At the r2SCAN+D3(BJ) level, AsOF (space group Cc) (under 4 GPa pressure) shows a mean atomic volume of 13.8 Å3/atom.